Computed values

According to PET-OMat-S (machine-learned potential), Ru6MoW (P-6m2) (+1% (0001) biaxial strain) has a V/N of 14.5 Å³ per atom. At the PBE+D3 level, lithium tetraiodoaluminate (P-4m2) (remark: doubtful: it relaxed to a cell whose proportions differ from the given one's by over 8%) shows a single-crystal elastic constant C11 of 11.86 GPa, a single-crystal elastic constant C12 of 41.00 GPa, a single-crystal elastic constant C13 of 19.61 GPa, a single-crystal elastic constant C33 of 19.56 GPa and a single-crystal elastic constant C44 of 6.19 GPa. At the PBE0@PBE level, sodium hexafluorophosphate (Fm-3m) shows a calculated lowest direct band-gap energy E_dir of 10.49 eV. At the LDA level, Al2BiLaO6 (R32) shows a lowest ω_opt(Γ) (< 0 if imaginary) of -78.66 1/cm, an orientationally averaged electronic relative permittivity εr,∞ of 5.886, a directionally averaged long-wavelength refractive index of 2.426 and an extraordinary minus ordinary refractive index of 0.033. At the PBE level, Ga2TaNbN4 (P3m1) (P3m1 order with 10% unlike pairs) shows a DOS near EF (about ±0.4 eV) of 0.181 states/eV per atom and a relative energy vs. the P-6m2 ordering with 40% heteroatomic pairs of 71.74 meV/atom. According to r2SCAN, a nanosheet of SnSb2Te4 (biaxial in-plane strain ε = +1.2%) has an electron affinity (EA) of 4.42 eV. At the PW91 level, NiPtCoFe (Pmmm) (-0.8% (001) biaxial strain) shows a DOS near EF (about ±0.2 eV) of 0.676 states/eV per atom, an avg. Fermi velocity vF of 3.503 10⁵ m/s, a spin polarization near the Fermi level of -43.74 %, a maximum local spin moment of 2.922 μ_B, an elastic strain energy of 1.023 meV/atom and an average in-plane stress (tensile positive) of -1.945 GPa. At the PBEsol level, CuAu-ordered GaAlN2 (P-4m2) shows a calculated lowest direct band-gap energy E_dir of 2.674 eV. According to r2SCAN, SnSi2Ge3 (P3m1) (+0.5% (0001) biaxial strain) has an a-axis length of 4.073 Å, a cell length c of 9.955 Å, a calculated density of 4.561 g/cm^3, an average distance from each atom to its closest neighbor of 2.436 Å, a shortest Si–X distance (X in the first shell) of 2.384 Å and a distance from Si to its farthest first-shell neighbor of 2.469 Å. At the PBEsol level, Ti2ZrSnO8 (I-4) (-1.2% uniaxial strain along [001]) (remark: doubtful) shows a harmonic mean of the directional hole effective masses of 2.680 m₀. At the PBE level, MnMg6LiO8 (P4/mmm) (remark: doubtful: the average over energy may be far from the value at the Fermi level itself, and can even change the other way) shows a spin polarization near the Fermi level of 80.57 %. At the PBE level, TiZrBa2O6 (Imm2) (with the lattice vectors of Pb2ZrTiO6) shows an average distance from each atom to its closest neighbor of 2.178 Å and a mean distance between the barium site and the 5 closest atoms of 2.883 Å.